Calculated properties

rhombohedral Ba<sub>2</sub>Au<sub>6</sub>InSi [#166] by r2SCAN → ε<sub>2</sub>^inter(0.5 eV) 83, ε<sub>2</sub>^inter(0.75 eV) 49, ε<sub>2</sub>^inter(1 eV) 32, ε<sub>2</sub>^inter(1.25 eV) 21, ε<sub>2</sub>^inter(1.5 eV) 22, ε<sub>2</sub>^inter(2 eV) 13
PbPuV2O8 [C2/m] by r²SCAN+U → VBM offset between the two spin channels 0.55 eV, conduction band edge splitting ΔE<sub>c</sub> between spin channels 0.95 eV